r²SCAN ΔSCF run on amorphous InGaZnO4 generated with a cooling rate of 270 K/ps, Ga atom (neighbours O at 1.78, 1.84, 1.92 and 1.93 Å; nearest metal Ga at 2.73 Å; 2.01 Å from the defect) at an O vacancy (charge +2; the missing O was bonded to 1 Ga and 2 Zn; nearest metals Ga at 2.0 Å, Ga at 3.0 Å, Zn at 3.0 Å, Zn at 3.0 Å and Ga at 3.1 Å) (remark: not checked against measurements; a learned potential made the glass; includes a lasting rearrangement of the glass; without the cell's charged background, about 0.2 eV higher per unit of positive charge) finished: ΔEB(Ga 2p) with respect to the pristine-film Ga average = 0.80 eV